Calculated properties

Co3Ni in P-6m2, at 8 GPa by mTASK → net magnetic moment μ 1.56 Bohr magnetons per atom
CrGeO3 in Pmma, ferromagnetic by PBEsol+SOC → net magnetic moment μ 0.77 Bohr magnetons per atom
Mn3FeCo4 in P4/mmm by TASK → net magnetic moment μ 2.43 Bohr magnetons per atom
SrBiFeTiO6 in R3 by GGA-PBEsol (remark: not the ground state) → net magnetic moment μ 0.50 Bohr magnetons per atom
CoFe3PdNi3 in Imm2 by r²SCAN → net magnetic moment μ 1.62 Bohr magnetons per atom
CrPt4Ni3 in I4/mmm by HSE06 → net magnetic moment μ 0.90 Bohr magnetons per atom
AgCo4Ni3 in C2/m by SOGGA → net magnetic moment μ 1.08 Bohr magnetons per atom
RuFeCo4 in Pmmm by r²SCAN → net magnetic moment μ 1.74 Bohr magnetons per atom
Ni9AuSn2 in P4/mmm by r²SCAN+SOC → net magnetic moment μ 0.21 Bohr magnetons per atom
Ba2PtNiO6 in Fm-3m by AM05 → net magnetic moment μ 0.41 Bohr magnetons per atom
Ba2CoCuN in P4/mmm, on the lattice of Ba2CoAuN by LAK (remark: doubtful) → net magnetic moment μ 0.19 Bohr magnetons per atom
Fe2TeS6 in P42/mnm by rSCAN → net magnetic moment μ 0.67 Bohr magnetons per atom